| compound | space group | system | method | result |
|---|---|---|---|---|
| monoclinic zirconia | P21/c | oxygen self-interstitial (O_i), q = +2, point group C1 | HSE06 at r2SCAN's lattice | mean distance from O to 2 O neighbours (for the defect's O) 1.431 Å |
| m-hafnium oxide | - | oxygen–oxygen defect pair (O_i–O_i), q = +2, point group C1 | HSE06 at r2SCAN's lattice | mean distance from O to 2 O neighbours (for the defect's O with the shorter distance to its nearest O, 96-site cell, one k-point) 1.428 Å; bond length O-O (the 2nd shortest at the defect, 96-site cell, one k-point) 1.457 Å |